Simulation summary

Crystal & Symmetry & Case & measured & Functional & Remark & Result \\
\hline
ordered Si0.75Ge0.25 & Cc, No. 9 & - & - & revPBE & - & near-Fermi-level density of states (DOS, window half-width ≈ 0.2 eV) 0.104 states/eV per atom \\
HfSiO4 & P2 & - & HfSiO4 (hafnon (zircon structure), I41/amd): formation enthalpy = -2050.6 kJ/mol (298 K, drop solution calorimetry) & revPBE & doubtful: it includes the strain energy of another functional's geometry & E_f -2.8 eV/atom \\
lithium orthothiogermanate & Cmcm, No. 63 & - & - & PBE & - & total (electronic + ionic) dielectric constant 9 \\
Mg2Sr2Ba2P3Cl3 & Cm, No. 8 & - & - & WC & doubtful: it includes the strain energy of another functional's geometry & ΔE_mix vs. C2/m Ba4Mg2P3Cl3 and C2/m Sr4Mg2P3Cl3 1.844 meV per atom \\
SnInPd & P3m1, No. 156 & (11-20) slab, 6.8 Å film & - & MACE-MPA-0 (machine-learned potential) & - & specific surface energy 0.5 J/m² \\
β-carborundum & - & neutral C self-interstitial (C_i), 54-atom cell & - & LDA & doubtful: the moment doesn't fit the electron count, so bands are partly filled on this k-mesh & total spin magnetic moment of the cell 0.953 Bohr magnetons; maximum site-projected spin moment 0.099 Bohr magnetons \\
TaMoN2 & P-3m1 & - & - & PBEsol & - & near-Fermi-level density of states (DOS, window half-width ≈ 0.4 eV) 0.359 states/eV per atom \\
K2NaInP2 & C2/c & Mg substituting for In, 1 in 4 & - & PBE+D3(BJ) & doubtful: the moment doesn't fit the electron count, so bands are partly filled on this k-mesh & total spin magnetic moment of the cell 0.653 Bohr magnetons; maximum site-projected spin moment 0.056 Bohr magnetons \\
Zn2MgS3 & P3m1, No. 156 & (11-20) slab, 5.8 Å film & - & SevenNet-l3i5 (machine-learned potential) & - & specific surface energy 0.5 J/m² \\
Cu6Zn & C2/m & - & - & PET-OMat-S (machine-learned potential) & - & shear modulus (VRH average) 42.99 GPa; VRH Young's modulus 116.5 GPa \\
TiWMoHfO8 & Pmmm, No. 47 & - & - & PBEsol & doubtful: it includes the strain energy of another functional's geometry & ΔE_mix vs. Pmmm HfW2TiO8 and Pmmm HfMo2TiO8 -3.418 meV per atom \\
A-type lutetium sesquioxide & - & (0001) slab, 11.4 Å film & Lu2O3 (Ia-3): electron affinity = 2 eV & HSEsol & - & CBM depth below vacuum 2.4 eV \\